DFT results

At the HSE06 level, Hf$_{3}$RhCu$_{2}$ (space group P4/mmm) shows a computed energy band gap of 0.00 eV.
At the HSE12 level, Mg$_{4}$CuGa (space group I422) shows a computed energy band gap of 0.00 eV.